r2SCAN run on Ti2Ru3Sb2 in R3m, No. 160 finished: theoretical Eg = 0.55 eV